Computed values

| Compound | Symmetry | Functional | Result |
|---|---|---|---|
| NdMn2Ge2 | I4/mmm | r²SCAN | maximum atomic-sphere spin moment excluding 4f moments 3.64 μB |
| Pr2Mn2O3Se2 | I4/mmm, tetragonal | r²SCAN | maximum atomic-sphere spin moment excluding 4f moments 3.90 μB; mean spin-splitting energy over the uppermost 1 eV of the occupied bands 0.510 eV; avg. spin splitting (CBM to CBM + 1 eV) 0.21 eV |
| HoFeGe2 | P2_1/m, monoclinic | r²SCAN | maximum atomic-sphere spin moment excluding 4f moments 1.71 μB |
| double perovskite LiSm2OsO6 | - | r²SCAN | maximum atomic-sphere spin moment excluding 4f moments 1.34 μB; total energy of the lowest non-AM ordering minus that of the lowest AM ordering -1.0 meV per magnetic atom |
| LiPr2OsO6 | P21/c | r²SCAN | maximum atomic-sphere spin moment excluding 4f moments 1.34 μB; total energy of the lowest non-AM ordering minus that of the lowest AM ordering -1.8 meV per magnetic atom |
| Dy5Sb3 | P63/mcm | r²SCAN+rVV10 | maximum atomic-sphere spin moment excluding 4f moments 0.17 μB |
| hexagonal perovskite Ba3TmRu2O9 | - | r²SCAN | maximum atomic-sphere spin moment excluding 4f moments 1.36 μB; total energy of the lowest non-AM ordering minus that of the lowest AM ordering -91 meV per magnetic atom |
| ErCu(TeO3)2Br | P21/c | r²SCAN+U | maximum atomic-sphere spin moment excluding 4f moments 0.71 μB; total energy of the lowest non-AM ordering minus that of the lowest AM ordering -3.8 meV per magnetic atom |
| Pr3IrO7 | Cmcm, orthorhombic | r²SCAN | maximum atomic-sphere spin moment excluding 4f moments 0.83 μB; total energy of the lowest non-AM ordering minus that of the lowest AM ordering -3.2 meV per magnetic atom |
| T′-praseodymium cuprate | - | r²SCAN+U | maximum atomic-sphere spin moment excluding 4f moments 0.56 μB |
| Ba2DyReO6 | Fm-3m, cubic | r²SCAN | maximum atomic-sphere spin moment excluding 4f moments 0.86 μB |
| DyCo3Ga2 | P6/mmm, hexagonal | r²SCAN | maximum atomic-sphere spin moment excluding 4f moments 1.85 μB |
| Nd2CuGe2O8 | Cm | r²SCAN+U | maximum atomic-sphere spin moment excluding 4f moments 0.67 μB; mean spin-splitting energy over the uppermost 1 eV of the occupied bands 0.012 eV; avg. spin splitting (CBM to CBM + 1 eV) 0.002 eV; total energy of the lowest non-AM ordering minus that of the lowest AM ordering -0.1 meV per magnetic atom |
| Sm2USe5 | Pnma, orthorhombic | r²SCAN+rVV10 | maximum atomic-sphere spin moment excluding 4f moments 1.94 μB; mean spin-splitting energy over the uppermost 1 eV of the occupied bands 0.009 eV; avg. spin splitting (CBM to CBM + 1 eV) 0.007 eV; total energy of the lowest non-AM ordering minus that of the lowest AM ordering 0.3 meV per magnetic atom |
| pyrochlore terbium ruthenate | - | r²SCAN | maximum atomic-sphere spin moment excluding 4f moments 1.17 μB |
| holmium orthoferrite perovskite | - | r²SCAN+U | maximum atomic-sphere spin moment excluding 4f moments 3.93 μB; mean spin-splitting energy over the uppermost 1 eV of the occupied bands 0.020 eV; avg. spin splitting (CBM to CBM + 1 eV) 0.006 eV; total energy of the lowest non-AM ordering minus that of the lowest AM ordering 28 meV per magnetic atom |